{"formula": "Ca2Pt3Cu", "sg": "R-3m, No. 166", "case": "neutral antisite copper on the calcium sublattice (Cu_Ca), 24-atom cell, μi = μi(pure element)", "xc": "DFT-PBEsol", "defect formation energy [eV]": 2.33}
{"formula": "Zr6PdIn", "sg": "Pm-3", "case": "Cd substituting for In, 1 in 4", "xc": "DFT-HSE06", "density of states within about 0.4 eV of the Fermi level [states/eV per atom]": 0.806}
{"formula": "CoTi2S4", "sg": "C2/m, No. 12", "xc": "DFT-HSE06", "density of states within about 0.2 eV of the Fermi level [states/eV per atom]": 0.433}
{"formula": "Sc5CO5", "sg": "C2/m, No. 12", "case": "neutral oxygen monovacancy (V_O) (site 3 of 3), 33-atom simulation cell", "xc": "TM", "density of states within about 0.4 eV of the Fermi level [states/eV per atom]": 0.202}
{"formula": "CaSnF6", "sg": "Fm-3m", "case": "Si substituting for Sn, 1 in 4", "xc": "DFT-PBEsol", "substitution energy [eV]": -3.27}
{"formula": "ScTi2Al4", "sg": "I4/mmm", "case": "Hf substituting for Ti, 1 in 8", "xc": "DFT-r2SCAN", "substitution energy [eV]": 0.32}
{"formula": "TaRh", "case": "(001) slab, approximately 11 Å in thickness, {0001}-oriented with respect to the parent hexagonal axes", "xc": "DFT-PBEsol", "work function [eV]": 4.56}
{"formula": "Nb6C5N", "sg": "P-31m, No. 162", "xc": "MS2", "density of states within about 0.4 eV of the Fermi level [states/eV per atom]": 0.423}
{"formula": "Ir6InAl", "sg": "P4/mmm, No. 123", "case": "neutral indium monovacancy (V_In), 32-atom simulation cell", "xc": "DFT-PBEsol", "density of states within about 0.4 eV of the Fermi level [states/eV per atom]": 0.987}
{"formula": "RhCu2", "sg": "P-3m1, No. 164", "case": "iron substitutional on rhodium (Fe_Rh), substitution level 1/9", "xc": "r2SCAN+rVV10", "density of states within about 0.4 eV of the Fermi level [states/eV per atom]": 0.662, "largest spin moment on one atom [μB]": 3.139}
{"formula": "(11-20) Co4Pd surface", "sg": "R-3m, No. 166", "case": "7.6-Å-thick slab", "xc": "HSEsol", "work function [eV]": 4.46}
{"formula": "RuFeIr3", "case": "(001) slab, about 10 Å thick, orientation given in the ordered crystal's axes, with cobalt in place of the outermost iridium", "xc": "DFT-PBEsol", "work function [eV]": 4.91}
{"formula": "(110) MgNbZn2 surface", "sg": "P4/mmm, No. 123", "case": "8.3-Å-thick slab", "xc": "DFT-PBEsol", "remark": "doubtful", "density of states within about 0.2 eV of the Fermi level [states/eV per atom]": 0.523}
{"formula": "Ti2NiAu", "sg": "P4mm", "xc": "SevenNet-0 (machine-learned potential)", "volume [Å³/atom]": 15.3}
{"formula": "MnSn2", "sg": "I4/mcm, No. 140", "case": "iridium substitutional on tin (Ir_Sn), substitution level 1/16", "xc": "PBEsol+DMFT", "largest lasting moment of a d shell in the paramagnet [μB]": 3.046, "largest instantaneous moment of a d shell [μB]": 3.316}
{"formula": "Mg2NiBr6", "sg": "C2/m, No. 12", "xc": "r2SCAN+rVV10", "calculated widest gap near the Fermi level [eV]": 2.289, "calculated gap between filled and empty levels [eV]": 2.015}
{"formula": "ScHfPd6", "sg": "P63/mmc, No. 194", "case": "yttrium substitutional on scandium (Y_Sc), substitution level 1/4", "xc": "DFT-r2SCAN", "density of states within about 0.4 eV of the Fermi level [states/eV per atom]": 0.397}
{"formula": "Y4GaScN6", "sg": "C2/m, No. 12", "xc": "DFT-HSE06", "remark": "doubtful: the cell and its end members may not have kept one structure", "energy of mixing from Y5ScN6 and Ga5ScN6 in the C2/m structure [meV/atom]": 84.50}
{"formula": "PtCd2Ag2", "sg": "Cm, No. 8", "xc": "WC", "remark": "doubtful: it includes the strain energy of another functional's geometry", "energy of formation [eV/atom]": -0.15}
{"formula": "RhCu2Al3", "sg": "P4/mmm", "xc": "rev-vdW-DF2", "density of states within about 0.2 eV of the Fermi level [states/eV per atom]": 0.357}
{"formula": "(010) CaAg3Ga3 surface", "sg": "P21/m, No. 11", "case": "6.5-Å-thick slab", "xc": "DFT-HSE06", "calculated band gap [eV]": 0.00}
{"formula": "Sc5SbSe4", "sg": "Immm", "case": "(100) surface, 11.0 Å film", "xc": "r2SCAN+SOC", "density of states within about 0.2 eV of the Fermi level [states/eV per atom]": 0.602}
{"formula": "HfTiSSe3", "sg": "P3m1", "case": "I substituting for Se (site 6 of 6), 1 in 18", "xc": "r2SCAN+D3(BJ)", "lattice constant a [Å]": 3.625, "lattice constant c [Å]": 24.28, "mean distance from the doped site to its 3 nearest neighbours [Å]": 2.931, "change in volume per atom [%]": 0.968}
{"formula": "NiCo3Al4", "sg": "Cmmm", "xc": "DFT-r2SCAN", "lattice constant a [Å]": 5.664, "lattice constant b [Å]": 11.39, "lattice constant c [Å]": 2.820, "density [g/cm³]": 6.271, "mean distance to the nearest neighbour [Å]": 2.448, "mean distance from Co to its 8 nearest neighbours [Å]": 2.449}